Computed values

Ta$_2$W$_3$N$_5$ (space group P$\bar{6}$m2) by PET-OMat-S (machine-learned potential) => E$_{form}$ -0.59 eV per atom
Sc$_2$InGaSe$_6$ (space group P$\bar{3}$m1) by DFT (r2SCAN) => E$_{form}$ -1.06 eV per atom